{"formula": "K₂MgSnTe₄", "sg": "I4̄2m", "xc": "DFT (PBEsol)", "remark": "doubtful", "mean electronic relative permittivity": 7.647, "long-wavelength refractive index (mean over directions)": 2.765}
{"formula": "Cl₆MgMn₂", "sg": "C2/m", "case": "neutral chlorine vacancy (next to 2 Mg and 1 Mn), 36-atom supercell", "xc": "r2SCANh", "remark": "not the ground state; doubtful: the run may have ended in a false, metastable or unconverged electronic or spin state", "calculated widest gap near the Fermi level [eV]": 2.815, "calculated gap between filled and empty levels [eV]": 1.235, "net spin moment of the cell [μB]": 39}